DFT results

hexagonal WN(10-12)/tetragonal CdZnTe2(001) [zincblende (100)] interface, coincidence cell 3
functional: r2SCAN+rVV10
shortest distance across the interface: 2.56 Å
dipole potential step across the interface: 0.261 eV

hexagonal Mg(0001)/hexagonal WN(10-12) interface, coincidence cell 4
functional: r2SCAN+rVV10
shortest distance across the interface: 2.49 Å
contact potential: -0.461 eV

tetragonal PaAs2(001)/cubic GaP(100) interface
functional: r2SCAN+rVV10
shortest distance across the interface: 2.62 Å
dipole potential step across the interface: -0.178 eV

cubic TiN(100)/orthorhombic RuAs2(010) interface, coincidence cell 3
functional: r2SCAN+rVV10
shortest distance across the interface: 2.63 Å
dipole potential step across the interface: -2.02 eV